Computed values

At the HSE06 level, near-interface N_O in an a-Al₂O₃/a-InGaZnO₄ stack (distance to interface 2 = 6.6 Å, in a-InGaZnO₄, nearest neighbors 2 × Ga, 1 × In, 1 × Zn) (remark: one site in one model) shows a total spin moment in charge state +5 of 0.00 μ_B, a N–O bond length, the shortest bond of the N atom, in charge state +5 of 1.220 Å and an intrinsic atomic orbital (IAO) partial charge of N in charge state +5 of 0.35 e.
At the HSE06 level, a V_O–2H complex near the HfSiO₄/Si(001) interface (interface 1 (upper Si(001) against HfSiO₄) + 0.4 Å into a-HfSiO₄) (remark: one site in one model) shows a total spin moment in charge state +1 of 1 μ_B and a maximum on-site spin moment from Hirshfeld partitioning, on Si, charge state +1 of 0.17 μ_B.
According to HSE06, a near-interface V_Ga at SiO₂/GaN(11̄00) (in GaN, 3.4 Å from interface 2, bonded to 4 N atoms) (remark: one site in one model) has a total spin moment in charge state -3 of 0.00 μ_B and a shortest distance between N atoms on opposite sides of the vacancy, charge state -3 of 3.45 Å.
At the HSE06 level, a regular N atom (as a self-trapping site) near the interface of SiO2 on Si3N4 (at a depth of 3.1 Å in amorphous Si₃N₄ from interface 1, 3-fold coordinated by Si) (remark: one site in one model) shows a total spin moment in charge state -2 of 0.00 μ_B.
At the HSE06 level, Hf on Si's site near the interface of orthorhombic Hf0.5Zr0.5O2(100) on amorphous SiO2 (2.1 Å into the amorphous SiO2 from interface 2, at a site bonded to 4 O) (remark: one site in one model) shows a total spin moment in charge state +1 of 1 μ_B, a Hf–O bond length, the shortest bond of the Hf atom, in charge state +1 of 1.890 Å, an intrinsic atomic orbital (IAO) partial charge of Hf in charge state +1 of 1.65 e and a maximum on-site spin moment from Hirshfeld partitioning, on O, charge state +1 of 0.78 μ_B.
According to HSE06, a Ge vacancy near the SiO₂/strained Si₀.₇₅Ge₀.₂₅(110) interface (in-plane lattice parameter of Si) (8.7 Å deep in Si₀.₇₅Ge₀.₂₅ from interface 1, site coordinated by 2 Ge and 2 Si) (remark: one site in one model) has a total spin moment in charge state 0 of 0.00 μ_B and a shortest Si-Ge internuclear distance across the vacancy with the defect in charge state 0 of 2.93 Å.
At the HSE06 level, missing O atom with H added, near the boundary of amorphous HfO₂ on amorphous SiO₂ (2.7 Å from interface 1 on the amorphous HfO₂ side) (remark: one site in one model) shows a total spin moment in charge state 0 of 1 μ_B, a H–Hf bond length, the shortest bond of the H atom, in charge state 0 of 2.102 Å, an intrinsic atomic orbital (IAO) partial charge of H in charge state 0 of -0.38 e and a maximum on-site spin moment from Hirshfeld partitioning, on Hf, charge state 0 of 0.41 μ_B.
At the HSE06 level, a NH₂-treated C dangling bond (Si3 back-bonded) near the SiO₂/4H-SiC interface on the polar faces (distance from interface 2 1.0 Å, within 4H-SiC, (0001̄) C-face in contact with SiO₂) (remark: one site in one model; its depth differs with its charge) shows a total spin moment in charge state +1 of 1 μ_B and a maximum on-site spin moment from Hirshfeld partitioning, on N, charge state +1 of 0.42 μ_B.